| Formula | Symmetry | Theory | Result |
|---|---|---|---|
| Ba₂Pt₆InGa | R-3m | DFT-r2SCAN | formation enthalpy -0.7 eV per atom |
| Mn₂Fe₄GeSi | R-3m | DFT-r2SCAN | number of 3d electrons per manganese atom in filled states 5.8; mean energy of the filled manganese 3d states measured from the Fermi level -2.54 eV; number of 3d electrons per iron atom in filled states 6.9; mean energy of the filled iron 3d states measured from the Fermi level -2.43 eV; number of 4s electrons per germanium atom in filled states 1.4; mean energy of the filled germanium 4s states measured from the Fermi level -10.18 eV |
| La₂RuAl₃ | R-3m | DFT-r2SCAN | ε′(633 nm) -3.4; optical dielectric constant (imaginary part, 633 nm) 24 |
| LaPd₅As₂ | Immm | DFT-r2SCAN | ε′(633 nm) -0.25; optical dielectric constant (imaginary part, 633 nm) 13 |